Computed values

Within PBE0-D4//rev-vdW-DF2, gaseous In2(C2H6NO)2(Et)4 in the saturated vapor over solid In2(C2H6NO)2(Et)4 (C2H6NO has SMILES NCC[O-]) (molecular crystal, space group P21/c, Z = 2 in the primitive cell, hypothetical structure based on the Al analogue) (remark: the same calculation in rev-vdW-DF2 missed its lab check on differences between like compounds; melting and decomposition are ignored; this method overstates metal-organics' vapor pressures, on average over tenfold) is found to have a mole fraction (at the temperature where the vapor pressure is 1 Torr) of 1.